Computed values

Formula; Symmetry; Method; Density of states within about 0.2 eV of the Fermi level [states/eV per atom]
RuCu7; Fm-3m; HSE03+SOC; 0.401